V3Co2BeN [Fd-3m, #227]; a learned potential, quasi-harmonic to first order, on a structure that the potential relaxed and DFT didn't; mean linear thermal expansion at 300 K by a learned potential 8.6 10⁻⁶/K; mean linear thermal expansion from 300 to 1000 K by a learned potential 9.8 10⁻⁶/K; mean Grüneisen parameter at 300 K by a learned potential 1.73; thermal pressure coefficient at 300 K by a learned potential 5.66 MPa/K; thermal expansion along a at 300 K by a learned potential 8.6 10⁻⁶/K; thermal expansion along b at 300 K by a learned potential 8.6 10⁻⁶/K
Ti2CuB3 [Cmcm, #63]; a learned potential, quasi-harmonic to first order, on a structure that the potential relaxed and DFT didn't; mean linear thermal expansion at 300 K by a learned potential 6.7 10⁻⁶/K; mean linear thermal expansion from 300 to 1000 K by a learned potential 8.4 10⁻⁶/K; mean Grüneisen parameter at 300 K by a learned potential 1.46; thermal pressure coefficient at 300 K by a learned potential 4.22 MPa/K; thermal expansion along a at 300 K by a learned potential 7.9 10⁻⁶/K; thermal expansion along b at 300 K by a learned potential 7.6 10⁻⁶/K
PON [R-3, #148]; a learned potential, quasi-harmonic to first order, on a structure that the potential relaxed and DFT didn't; mean linear thermal expansion at 300 K by a learned potential 8.4 10⁻⁶/K; mean Grüneisen parameter at 300 K by a learned potential 0.33; thermal pressure coefficient at 300 K by a learned potential 0.54 MPa/K; thermal expansion along a at 300 K by a learned potential 3.0 10⁻⁶/K; thermal expansion along b at 300 K by a learned potential 3.0 10⁻⁶/K; thermal expansion along c at 300 K by a learned potential 19.3 10⁻⁶/K
TaBO4 [I41/amd]; a learned potential, quasi-harmonic to first order, on a structure that the potential relaxed and DFT didn't; mean linear thermal expansion at 300 K by a learned potential 2.7 10⁻⁶/K; mean linear thermal expansion from 300 to 1000 K by a learned potential 4.1 10⁻⁶/K; mean Grüneisen parameter at 300 K by a learned potential 0.85; thermal pressure coefficient at 300 K by a learned potential 2.35 MPa/K; thermal expansion along a at 300 K by a learned potential 2.7 10⁻⁶/K; thermal expansion along b at 300 K by a learned potential 2.7 10⁻⁶/K